DFT results

At the r2SCAN+rVV10 level, AcSBr (space group R-3m, No. 166) shows an E_hull (compound itself excluded from the hull) of 18 meV/atom. At the r2SCAN+rVV10 level, brucite Mg(OH)2 shows an energy gain upon hole self-trapping of 0.86 eV and an ε_STH − ε_VBM of 2.79 eV. According to HSE06, LaTeCl (space group P4/nmm, No. 129) has a calculated bandgap of 1.2 eV. At the r2SCAN+rVV10 level, Sr2AlVO6 (space group Fm-3m, No. 225) shows an energy gain upon hole self-trapping of 0.18 eV and an ε_STH − ε_VBM of 0.87 eV.